Crystal & Symmetry & System & Theory & Remark & Result \\
\hline
monoclinic lanthanum platinum germanide (La3Pt2Ge4) & C2/m & (010) facet, 6.5 Å slab & DFT-PBEsol & - & work function 3.78 eV \\
trigonal intermetallic Au3Ag7Sn & P3m1 & neutral tin interstitial, relative to the pure elements, supercell of 33 atoms & PET-OMat-S (machine-learned potential) & doubtful: the cells may differ in a second way, such as a distortion that only some of them made, so their differences needn't come from the stated change & formation energy -0.61 eV \\
monoclinic Ag2CdSnSSe3 & Cm & tellurium incorporated on the selenium sublattice (site 2 of 2), 1-in-12 replacement & DFT (LDA) & doubtful: it includes the strain energy of another functional's geometry & substitution energy 0.35 eV \\
Ba2TiNbO6 & Fm-3m & neutral Ba interstitial, 30-atom cell & DFT-PBEsol & - & density of states within about 0.4 eV of the Fermi level 0.235 states/eV per atom \\
monoclinic cesium lead zinc sulfide (Cs2PbZn2S4) & C2/m & (010) facet, 4.0 Å slab & DFT (r2SCAN) & - & surface energy 0.29 J/m² \\
cinnabar (mercury sulfide) & P3221 & vanadium incorporated on the mercury sublattice, 1-in-12 replacement & r2SCAN+rVV10 & - & net spin moment of the cell 3 μB; largest spin moment on one atom 2.477 μB \\
intermetallic TaIr & - & (101)-oriented film, ~11 Å slab cut parallel to {210} of the cubic parent structure, with Rh occupying the outermost Ir sites & mBEEF & - & work function 4.43 eV \\
orthorhombic intermetallic LaNi2Zn5 (010) surface & Immm & 7.2 Å slab & DFT-PBEsol & - & density of states within about 0.2 eV of the Fermi level 0.535 states/eV per atom \\
wurtz-stannite Cu2HgSiS4 & - & gallium incorporated on the mercury sublattice, 1-in-4 replacement & DFT-PBEsol & - & substitution energy 0.04 eV \\
Ca2Rh2In7Sn & P1 & close pair & hybrid DFT (HSE06) & doubtful: it includes the strain energy of another functional's geometry & interaction energy of the pair (negative for attraction) 0.273 eV \\
rhombohedral CsCdN3O6 & R3 & neutral hydrogen interstitial defect, 33-atom supercell & OFR2 & - & net spin moment of the cell 1 μB; largest spin moment on one atom 0.444 μB \\
Mg2NF & I41/amd & (110) surface, 8.9 Å film & DFT (r2SCAN) & - & ionization potential 4.17 eV \\